{"compound": "SnCu5As", "space_group": "P4/mmm", "system": "neutral Cu vacancy defect (11-fold site), 28-atom supercell, referenced to the pure elements", "method": "DFT (r2SCAN)", "energy of formation [eV]": 0.04}